According to r2SCAN, Pt5Cu3P2 [I4/mmm] has a rigidity modulus of 56 GPa and a Young's modulus of 154 GPa.
At the r2SCANh level, TlAg6Cu6Al11S24 [P1] shows a calculated energy gap of 1.07 eV.
At the r2SCAN level, Hf3ZrO8 [C2/c] shows a net magnetic moment μ of 0.00 μ_B/atom.
According to r2SCAN, SrZrN2 [P6_3/mmc] has a net magnetic moment μ of 0.00 μ_B/atom.